Simulation summary

crystal  space group  system  functional  remark  mean phonon-defect scattering rate τ⁻¹ at 2 THz from the mass perturbation VM alone [ns⁻¹]  mean phonon-defect scattering rate τ⁻¹ at 3 THz from the mass perturbation VM alone [ns⁻¹]  mean phonon-defect scattering rate τ⁻¹ at 4 THz from the mass perturbation VM alone [ns⁻¹]  mean phonon-defect scattering rate τ⁻¹ at 6 THz from the mass perturbation VM alone [ns⁻¹]  mean phonon-defect scattering rate τ⁻¹ at 8 THz from the mass perturbation VM alone [ns⁻¹]  mean phonon-defect scattering rate τ⁻¹ at 12 THz from the mass perturbation VM alone [ns⁻¹]
3C-SiC  F-43m  Te on C's site, charge +2, no free-carrier scattering, 1e20 defects/cm³  r2SCAN + T-matrix and Boltzmann transport  this method missed its lab check on dopants that give free carriers  1.5  13  110  270  79  75